| Formula | Symmetry | Case | Functional | Formation enthalpy [eV atom⁻¹] | experiment |
|---|---|---|---|---|---|
| Th3B2C3 | P2/m | - | r2SCAN | -0.54 | - |
| LiAuBi intermetallic | F-43m | - | r2SCAN | -0.40 | - |
| Fe3S | I-4 | - | r2SCAN | -0.08 | - |
| YAg4Al2 intermetallic | I4/mmm | - | r2SCAN | -0.25 | - |
| NbPd7 | Cmmm | - | r2SCAN | -0.30 | - |
| PtSeS | P3m1 | - | r2SCAN | -0.44 | - |
| lutetium bismuth oxide (LuBi3O6) | R-3 | - | r2SCAN | -1.86 | - |
| Ga2Al2SnSb2Se | Fmm2 | - | r2SCAN+rVV10 | -0.24 | - |
| strontium calcium lutetium oxide (SrCa2Lu6O12) | P-6 | - | r2SCAN | -3.62 | - |
| triclinic CuWO4 | - | - | r2SCAN+U | -1.74 | formation enthalpy -1105 kJ/mol, or -1.9088 eV/atom (298 K) |
| Sr3AlO4F | I4/mcm | - | HSE06 | -3.15 | - |
| YZr5O12 | P1 | - | r2SCAN | -3.58 | - |
| Sr4In2O7 | P21/c | - | r2SCAN | -2.48 | - |
| B2 LiMg | Pm-3m | - | r2SCAN | -0.05 | - |
| lutetium ruthenium germanide (Lu3Ru2Ge3) | Cmcm | - | r2SCAN | -0.82 | - |
| Mg2TiO2(BO3) | Pbam | - | r2SCAN | -2.97 | - |
| monoclinic GaAlO3 | C2/m | - | r2SCAN | -2.67 | - |
| orthorhombic La2Ti2O7 | Cmc2_1 | - | r2SCAN+rVV10 | -3.71 | - |
| copper indium aluminum sulfide (Cu2InAlS4) | I-4 | - | r2SCAN | -0.81 | - |
| hafnium aluminum nitride (Hf3AlN) | Cmcm | spin-restricted | r2SCAN | -1.05 | - |
| Rb2SiAs2 | Ibam | - | HSE06 | -0.51 | - |
| barium silver oxide (BaAg2O4) | I4_1/a | - | r2SCAN+U | -1.16 | - |
| magnesium palladium antimonide (Mg2Pd5Sb) | Pbam | - | r2SCAN | -0.64 | - |
| La5SbTe4 | I4/m | - | r2SCAN+rVV10 | -1.80 | - |